Simulation summary

formula & space group & case & method & remark & result & experiment \\
\hline
TaNbCN(010) surface & Cm, no. 8 & film 9.0 angstroms in thickness & DFT-r2SCAN & - & work function 4.3 eV & - \\
ordered Mg0.25Cd0.5Zn0.25O & R3m, no. 160 & neutral Mg-on-Cd antisite defect (site 2 of 2), 32 atoms per supercell, pure elements as reference & optB88-vdW & doubtful: it includes the strain energy of another functional's geometry & formation energy -3.6 eV & - \\
ilmenite-type LiNbO3 & R-3, no. 148 & - & GW (G₀W₀@PBE) & - & calculated band gap 5.7 eV & LiNbO3 (R3c): band gap = 4.0 eV (approximate) \\
cubic Hf3N4 & - & C dopant on a N site, on 1 of 16 sublattice sites & MACE-MPA-0+D3(BJ) (machine-learned potential) & - & substitution energy 3.2 eV & - \\